DFT results

substitutional Cl on the O site in amorphous In-Ga-O (In:Ga = 1:5), at an O site with original Ga–O bond lengths of 1.87, 1.91 and 1.92 Å by HISS (remark: a learned potential made the glass; not checked against measurements; one site in one model; includes a lasting rearrangement of the glass) -> reaction energy of filling the O vacancy (negative if favourable) (from ½Cl2, charge 0 when empty and +1 when filled, Fermi level at the conduction band minimum) -1.56 eV, reaction energy of filling the O vacancy (negative if favourable) (from ½Cl2, charge +2 when empty and +1 when filled, Fermi level at the conduction band minimum) -1.90 eV
substitutional Cl on the O site in amorphous Ga-Zn-O (Ga:Zn = 2:1), O site, original bond lengths Ga–O 1.94 Å, Zn–O 1.97 Å, Zn–O 1.98 Å, Ga–O 2.13 Å by HISS (remark: a learned potential made the glass; not checked against measurements; one site in one model) -> reaction energy of filling the O vacancy (negative if favourable) (from ½Cl2, charge 0 when empty and +1 when filled, Fermi level at the conduction band minimum) -1.66 eV, reaction energy of filling the O vacancy (negative if favourable) (from ½Cl2, charge +2 when empty and +1 when filled, Fermi level at the conduction band minimum) -3.03 eV